[HSE] AgAsO4Zn(100) surface (I-4, no. 82), 12.4 Å thick: calculated VBM–CBM gap = 2.8 eV